Calculations on fcc Ca in Fm-3m with GGA-PBE yield an average DOS within approximately ±0.2 eV of the Fermi level of 1.261 states/eV per atom, an average vF of 3.678 10⁵ m/s, an orientationally averaged unscreened plasma frequency of 4.237 eV and a direction-averaged ρλ of 12.01 10⁻¹⁶ Ω m². With r²SCAN, we obtain for Ge1 Ni1 Pd1 Si1 in Pm, #6 an average DOS within approximately ±0.2 eV of the Fermi level of 0.257 states/eV per atom. Calculations on Fe7Ru in P-6m2 (at 4 GPa) with r²SCAN+rVV10 yield an average DOS within approximately ±0.2 eV of the Fermi level of 1.041 states/eV per atom. With GGA-PBEsol, we obtain for Co4 Nb1 Ti1 in F-43m, #216 (+1.5% biaxial strain in the (110) plane) an average DOS within approximately ±0.2 eV of the Fermi level of 1.553 states/eV per atom, a strain energy of 7.275 meV/atom and a mean in-plane stress σ∥ (positive = tensile) of 6.570 GPa.